Crystal, Space group, Case, Method, Net spin on the atom (in its Voronoi cell) [electrons]
diamond cubic Si, Fd-3m, "C on Si's site next to interstitial H, charge 0, spin 1/2, about C3v symmetry, nucleus: Si with 4 Si at 2.35 to 2.37 Å, 3.86 Å from the atom with the most spin, mean of 6 alike", r2SCAN on HSE06 geometries, 0.007